crystal  symmetry  system  method  result
HfZr$_{3}$GeO$_{10}$  #160  -  PBEsol  hole mass (harmonic mean over directions) 1.298 m_e
Y$_{6}$As$_{2}$P$_{3}$Te  #12  on the lattice of La6As2P3Te  r²SCAN  bulk modulus 34 GPa